Computed values

When V_Y in cubic yttrium oxide (charge +2, spin 3/2, on the Y site with 6 O at a mean 2.28 Å, about C2 symmetry, nucleus: Y with 6 O at 2.18 to 2.62 Å, 4.75 Å from the atom with the most spin, mean of 2 alike) is calculated with HSE06 (remark: the state is in doubt; the ground state is unsure; the isotropic part lacks core polarization), the isotropic hyperfine constant a of yttrium-89 is 0.42 MHz and the axial component b of the ⁸⁹Y hyperfine tensor (where A∥ = a + 2b) is -0.08 MHz.